First-principles data

crystal, space group, functional, result
monoclinic C13H16O3Si, Cc, r2SCAN + SOC, spin splitting ΔE_VB 0.00 meV; conduction band spin-splitting energy 0.00 meV
Rh14CuZn, P4/mmm, r2SCAN meta-GGA, abs(C_Q) for Zn 1.37 MHz; highest nuclear quadrupole resonance frequency of zinc 0.411 MHz
BaCuBi3, Pmn21, r2SCAN+rVV10, single-crystal elastic constant C44 9.7 GPa; single-crystal elastic constant C55 7.3 GPa; single-crystal elastic constant C66 5.7 GPa
monoclinic Bi2PtSr2, C2/m, r2SCAN+rVV10, formation energy per atom -0.9 eV/atom
orthorhombic CsMnCl3·2H2O, Pcca, r2SCAN+U, single-crystal elastic constant C44 5.5 GPa; single-crystal elastic constant C55 9.5 GPa; single-crystal elastic constant C66 6.6 GPa
orthorhombic PuAgO3, Pnma, r2SCAN meta-GGA, conduction-band effective mass 3.90 m₀
tetragonal CdHgTe2, I-42d, HSE06 hybrid DFT, computed E_gap 0.8 eV
cubic Bi4La3Ca, Pm-3m, r2SCAN+rVV10, imaginary part of the interband dielectric function at 3 eV 10; imaginary part of the interband dielectric function at 5 eV 9.5
monoclinic SnPuRb2Te4, P2/m, r2SCAN+rVV10, DOS-weighted average of E − E_F over occupied Sn 5s states -5.99 eV; n(Sn 5p) per atom summed over filled states 1.9; n(Te 5s) per atom summed over filled states 1.7; DOS-weighted average of E − E_F over occupied Te 5s states -10.47 eV; n(Te 5p) per atom summed over filled states 4.6; DOS-weighted average of E − E_F over occupied Te 5p states -1.92 eV
tetragonal IrRhBaSb2, I-4m2, r2SCAN+rVV10, "resistivity × MFP, worst axis 19.5 ×10⁻¹⁶ Ω m²"
orthorhombic Au6NiMg5, Immm, r2SCAN meta-GGA, EFG V_zz (Ni) -0.77 ×10²¹ V/m²; η of the EFG at Ni 0.15; abs(C_Q) for Ni 3.02 MHz; highest nuclear quadrupole resonance frequency of nickel 1.51 MHz
Ta2VSi2, P4/mbm, r2SCAN meta-GGA, magnitude of the V spin magnetic moment with spin-orbit coupling 0.85 μ_B; total spin magnetic moment with spin-orbit coupling 0.84 μB per formula unit